DFT results

According to RPBE, Zr at the metal/ceramic-type coincidence boundary joining Ir(111) to the Si-terminated (111) face of 3C-SiC (areal solute density 1/0.77 nm⁻², commensurate 4:3 surface cells, θ = 30°, ε(SiC) = 1.9%, 1.9%) (remark: not checked against measurements; an idealized interface, with no sites tried inside the SiC) has a ΔE_seg for the most stable segregation site, bulk Ir substitutional reference (negative = attractive) of -0.78 eV.